DFT results

AlB2P2Sb [P3m1]; r2SCANh; calculated E<sub>g</sub>: 1.06 eV
trigonal IrO<sub>6</sub>Ru<sub>2</sub> [P-3m1, no. 164]; PBEsol+DMFT; calculated E<sub>g</sub>: 0.00 eV